MACE-MPA-0 (machine-learned potential) run on ordered HfSn0.5Si0.25Ge0.25O4 (space group P-4m2) (remark: doubtful: the cell and its end members may not have kept one structure) finished: enthalpy of mixing ΔH_mix from the I-4m2 end members Hf2SnSiO8 and Hf2SnGeO8 = 1.194 meV atom⁻¹